According to DFT (r2SCAN), the (100) surface of tetragonal TlInSe2 in I4/mcm has a surface energy γ of 0.20 J/m^2. According to r2SCAN+U, a (1 0 1)-oriented surface of Tl3Cu2AlMo4O16 in #122 (on: cation) has a CO adsorption energy at a metal or metalloid cation site of -0.98 eV, a H2O adsorption energy at a metal or metalloid cation site of -0.54 eV and an adsorption energy difference (CO minus H2O) at a metal or metalloid cation site of -0.44 eV. According to DFT (r2SCAN), Ba3Th20P24 in #164 has a calculated energy gap of 0.00 eV. At the r2SCAN+rVV10 level, KHf2Zr2N5 in #166 shows a formation energy per atom of -1.80 eV/atom.